According to PBEsol, CsUAuTe3 (space group Cmcm) has a net magnetization of 0.33 μ_B/atom. According to r2SCAN, Hf5Mn4Cu (space group P4/mmm) (-1.2% axial strain in the [110] direction) has a net magnetization of 0.22 μ_B/atom. At the PBEsol level, CoPt2Pd3 (space group R32) shows a net magnetization of 0.65 μ_B/atom. At the HSE06 level, CrBrI2 (space group Ama2) (remark: not the ground state) shows a net magnetization of 0.75 μ_B/atom. At the WC level, HgCoC4N4Se4 (space group I-4) (biaxially strained by +1.6% in the (001) plane) shows a net magnetization of 0.21 μ_B/atom. At the HSE06 level, NiCo6Ag (space group P4/mmm) (under 9 GPa pressure) shows a net magnetization of 1.56 μ_B/atom. At the PBEsol+SOC level, CoAl2TeO8 (space group Cmmm) shows a net magnetization of 0.08 μ_B/atom. At the r2SCAN level, Fe5Co3B8 (space group Cm) (remark: doubtful) shows a net magnetization of 0.47 μ_B/atom. At the PBEsol level, Sr3Cr2N8 (space group R-3m) (lattice fixed to that of Sr3Cr2O8) shows a net magnetization of 0.39 μ_B/atom. At the r2SCAN level, CoIr2Ge4 (space group C2/m) shows a net magnetization of 0.08 μ_B/atom. At the HISS level, EuCu4Sn2 (space group I4/mcm) shows a net magnetization of 1.02 μ_B/atom. At the rev-vdW-DF2 level, Hf2VS6 (space group R-3) (-1.5% biaxial strain in the (0001) plane) shows a net magnetization of 0.11 μ_B/atom. At the HSE06 level, LiLu2FeO6 (space group R-3) (spins 120° spiral) shows a net magnetization of 0.00 μ_B/atom. According to r²SCANh, CuFeCl3Br (space group P1) has a net magnetization of 0.00 μ_B/atom. According to r2SCAN, U2NiCdSn2 (space group P-6m2) has a net magnetization of 1.06 μ_B/atom. At the r2SCAN level, Cu2MnHfS4 (space group I-42m) (+1% biaxial strain in the (010) plane) shows a net magnetization of 0.00 μ_B/atom. According to r2SCAN, CdMn3Se2Te2 (space group R3m) (remark: not the ground state) has a net magnetization of 1.88 μ_B/atom. According to PBEsol, L12 Fe3Ga (space group Pm-3m) (+0.75% uniaxial strain along [111]) has a net magnetization of 1.72 μ_B/atom. According to HSE06, Mn5Pb2Al (space group I4/mmm) (remark: doubtful: it relaxed to a cell whose proportions differ from the given one's by over 8%) has a net magnetization of 2.67 μ_B/atom. According to r2SCAN, Ba2SrFe3O9 (space group P-3m1) ([11-20], [1-100] shear strain component = +1.5%) has a net magnetization of 0.80 μ_B/atom. At the r2SCAN level, Sr2Fe3O5 (space group Cmmm) (on the lattice of Sr2Cu3O5) shows a net magnetization of 1.12 μ_B/atom. At the PBEsol+SOC level, Fe5Pt2 (space group C2/m) (lattice fixed to that of Fe5Co2) shows a net magnetization of 1.61 μ_B/atom. At the PBEsol level, MgFeSn (space group P4/nmm) (spins parallel) shows a net magnetization of 0.74 μ_B/atom. At the HSE06 level, Co2Ag3Al3 (space group P4/mmm) shows a net magnetization of 0.35 μ_B/atom.